DFT results

Mn5Fe2S8 [Amm2, #38] was studied in r2SCAN+rVV10, where its conduction band edge spin splitting equals 1.01 eV.